At the r2SCAN level, LiNbAs<sub>2</sub>O<sub>7</sub> (P1, No. 1) shows a m<sub>e</sub>* of 3.50 m0.

At the r2SCAN level, M-LiTa<sub>3</sub>O<sub>8</sub> shows an E<sub>hull</sub> of 0.0 meV/atom, an E<sub>coh</sub> of 7.05 eV atom⁻¹, a mass density of 8.18 g/cm^3 and a formation enthalpy with spin-orbit coupling of -3.036 eV atom⁻¹.

At the r2SCAN level, Hf<sub>4</sub>CuSi<sub>3</sub> (Pmm2, No. 25) shows a DOS at E<sub>F</sub> of 0.48 per eV per atom.

According to r2SCAN, BaSr<sub>2</sub>In<sub>9</sub> (R-3m, No. 166) has a CIE L* of 87, a CIE a* of 0.00, a color parameter b* of 3 and a C* (CIELAB color) of 3.

At the r2SCAN level, NbMnRu2 (P4/mmm) shows a volume per atom of 14.7 A^3/atom.

According to r2SCAN, Tb4FeGa6Ge6 (Im-3m) has a highest spin magnetic moment μ<sub>spin</sub> in any atom-centred sphere with 4f moments left out of 2.37 Bohr magnetons.

According to HSE06, MgSiAsP (Cc, No. 9) has a calculated minimum direct band gap of 1.86 eV and a calculated band gap including spin-orbit coupling of 1.85 eV.

According to r2SCAN, BaLa<sub>2</sub>In<sub>2</sub> (P4/mbm, No. 127) has a ρλ along the worst axis of 42.4 ×10⁻¹⁶ Ω m² and a spin polarisation of the current of -1 %.